First-principles data

Calculations on NbSe2Cl2 in P-1 (at 600 K) with r²SCAN+rVV10 yield a lattice thermal conductivity along the a axis of 2.4 W m⁻¹ K⁻¹, a lattice contribution to the b-axis thermal conductivity of 3.4 W m⁻¹ K⁻¹ and a κ_lat (c axis) of 0.97 W m⁻¹ K⁻¹. With r²SCAN+rVV10, we obtain for Sr2MnGaTe5 in Cmc21 (temperature: 300 K) (remark: metallic, and in good metals electrons carry most of the heat; the lattice part leaves out scattering by electrons, so may be too high) a lattice thermal conductivity of 0.81 W m⁻¹ K⁻¹, an isotopically pure lattice thermal conductivity of 0.81 W m⁻¹ K⁻¹, a κ_lat (grain size 100 nm) of 0.70 W m⁻¹ K⁻¹, a lattice component of thermal diffusivity of 0.64 mm²/s, a volumetric heat capacity at constant volume of 1.26 MJ/(m³ K) and a heat-capacity-weighted anharmonic linewidth-to-frequency ratio in percent of 2.6. Calculations on Al2SnO4F2 in Pnma (temperature: 300 K) with DFT (r2SCAN) yield a lattice thermal conductivity along the a axis of 8.1 W m⁻¹ K⁻¹, a lattice contribution to the b-axis thermal conductivity of 9.2 W m⁻¹ K⁻¹ and a κ_lat (c axis) of 7.9 W m⁻¹ K⁻¹. With DFT (r2SCAN), we obtain for Ba7Pt(BO3)6 in R-3 (temperature: 600 K) a lattice thermal conductivity along the a axis of 0.89 W m⁻¹ K⁻¹, a lattice contribution to the b-axis thermal conductivity of 0.89 W m⁻¹ K⁻¹ and a κ_lat (c axis) of 1.0 W m⁻¹ K⁻¹. With DFT (r2SCAN), we obtain for Ca3Ga2P4 in C2/c (at 300 K) a lattice thermal conductivity along the a axis of 2.1 W m⁻¹ K⁻¹, a lattice contribution to the b-axis thermal conductivity of 2.2 W m⁻¹ K⁻¹ and a κ_lat (c axis) of 1.9 W m⁻¹ K⁻¹. With DFT (r2SCAN), we obtain for BaLa2PdO5 in P4/mbm (temperature: 300 K) a lattice thermal conductivity of 2.6 W m⁻¹ K⁻¹, an isotopically pure lattice thermal conductivity of 2.6 W m⁻¹ K⁻¹, a κ_lat (grain size 100 nm) of 2.2 W m⁻¹ K⁻¹, a lattice component of thermal diffusivity of 1.1 mm²/s, a volumetric heat capacity at constant volume of 2.27 MJ/(m³ K) and a heat-capacity-weighted anharmonic linewidth-to-frequency ratio in percent of 3.0. Calculations on KMoO2(AsO4) in Pnma (temperature: 300 K) with DFT (r2SCAN) yield a lattice thermal conductivity along the a axis of 1.5 W m⁻¹ K⁻¹, a lattice contribution to the b-axis thermal conductivity of 2.5 W m⁻¹ K⁻¹ and a κ_lat (c axis) of 1.0 W m⁻¹ K⁻¹. With DFT (r2SCAN), we obtain for In6IrO12 in R-3 (temperature: 300 K) a lattice thermal conductivity along the a axis of 3.1 W m⁻¹ K⁻¹, a lattice contribution to the b-axis thermal conductivity of 3.1 W m⁻¹ K⁻¹ and a κ_lat (c axis) of 4.7 W m⁻¹ K⁻¹. Calculations on SrCaY4S8 in R3m (temperature: 300 K) with r²SCAN+rVV10 yield a lattice thermal conductivity along the a axis of 4.0 W m⁻¹ K⁻¹, a lattice contribution to the b-axis thermal conductivity of 4.0 W m⁻¹ K⁻¹ and a κ_lat (c axis) of 4.2 W m⁻¹ K⁻¹. With DFT (r2SCAN), we obtain for fluorite-type PtSn2 in Fm-3m (temperature: 600 K) (remark: metallic, and in good metals electrons carry most of the heat; by r2SCAN, their part is 63 W/(m K) at 300 K; the lattice part leaves out scattering by electrons, so may be too high) a lattice thermal conductivity of 1.7 W m⁻¹ K⁻¹, an isotopically pure lattice thermal conductivity of 1.7 W m⁻¹ K⁻¹, a κ_lat (grain size 100 nm) of 1.4 W m⁻¹ K⁻¹, a lattice component of thermal diffusivity of 0.94 mm²/s, a volumetric heat capacity at constant volume of 1.81 MJ/(m³ K) and a heat-capacity-weighted anharmonic linewidth-to-frequency ratio in percent of 5.3. Calculations on Cu2BeSiSe4 in I-42m (temperature: 300 K) with DFT (r2SCAN) yield a lattice thermal conductivity along the a axis of 8.7 W m⁻¹ K⁻¹, a lattice contribution to the b-axis thermal conductivity of 8.7 W m⁻¹ K⁻¹ and a κ_lat (c axis) of 6.9 W m⁻¹ K⁻¹. With r²SCAN+rVV10, we obtain for Cu2HgSnTe3S in Cm (temperature: 300 K) a lattice thermal conductivity of 1.8 W m⁻¹ K⁻¹, an isotopically pure lattice thermal conductivity of 1.8 W m⁻¹ K⁻¹, a κ_lat (grain size 100 nm) of 1.1 W m⁻¹ K⁻¹, a lattice component of thermal diffusivity of 1.3 mm²/s, a volumetric heat capacity at constant volume of 1.45 MJ/(m³ K) and a heat-capacity-weighted anharmonic linewidth-to-frequency ratio in percent of 2.9.